Calculated properties

transition-state theory on ωB97M-V//r2SCAN+rVV10 run on amorphous SiO2 surface with an OH density of 4.1 nm⁻², triisobutylaluminium adsorbed on a full inhibitor layer of (dimethylamino)trimethylsilane (bound by SiMe3(NMe2) + H* → SiC3H9* + C2H7N; 2.8 per nm²), less one molecule per cell,, 1.45 nm² slab cell, gas phase at 10 Pa (remark: not checked against measurements; one patch of a glass that a learned potential made; the slab has a lower form; with estimated vibrations) finished: log₁₀ of the equilibrium fractional surface coverage of the undissociated molecule at 250 °C, reactions excluded = -5.4
transition-state theory on optB88-vdW//r2SCAN+rVV10 run on clean (100)-oriented TiN surface, TiI4 adsorbed on a full inhibitor layer of aniline (bound by aniline → C6H6N* + ½ H2; 4.5 per nm²), 1.78 nm² slab cell, gas phase at 10 Pa (remark: not checked against measurements; with estimated vibrations) finished: log₁₀ of the equilibrium fractional surface coverage of the undissociated molecule at 400 °C, reactions excluded = -9.8
transition-state theory on rev-vdW-DF2//r2SCAN+rVV10 run on bare W(110) surface, tetrakis(dimethylamido)hafnium adsorbed on a full inhibitor layer of (tert-butyl)(dimethylamino)dimethylsilane (bound by SiMe2(tBu)(NMe2) → SiC8H20N* + ½ H2; 2.0 per nm²), 1.48 nm² slab cell, gas phase at 10 Pa (remark: not checked against measurements; with estimated vibrations) finished: log₁₀ of the equilibrium fractional surface coverage of the undissociated molecule at 250 °C, reactions excluded = -10.1
transition-state theory on HSE06-D3(BJ)//r2SCAN+rVV10 run on amorphous HfO2 with 6.7 OH per nm², (cyclopentadienyl)tris(dimethylamido)hafnium adsorbed on a full inhibitor layer of 1-hexyne (bound by BuCCH + OH* → C6H9* + H2O; 5.0 per nm²), less one molecule per cell,, 1.19 nm² cell, gas at 10 Pa (remark: not checked against measurements; one patch of a glass that a learned potential made; with estimated vibrations) finished: log₁₀ of the equilibrium fractional surface coverage of the undissociated molecule at 250 °C, reactions excluded = -8.2
transition-state theory on optB88-vdW//r2SCAN+rVV10 run on bare Cu(111) surface, TiBr4 adsorbed on a full inhibitor layer of aniline (bound by aniline → C6H6N* + ½ H2; 5.4 per nm²), less one molecule per cell,, 1.48 nm² slab cell, gas phase at 10 Pa (remark: not checked against measurements; with estimated vibrations) finished: log₁₀ of the equilibrium fractional surface coverage of the undissociated molecule at 400 °C, reactions excluded = -9.4
transition-state theory on r2SCAN+rVV10 run on bare Ru(0001) surface, RuO4 adsorbed on a full inhibitor layer of benzenethiol (bound by PhSH → C6H5S* + ½ H2; 1.9 per nm²), less one molecule per cell,, 1.57 nm² slab cell, gas phase at 10 Pa (remark: not checked against measurements; with estimated vibrations) finished: log₁₀ of the equilibrium fractional surface coverage of the undissociated molecule at 250 °C, reactions excluded = 0.0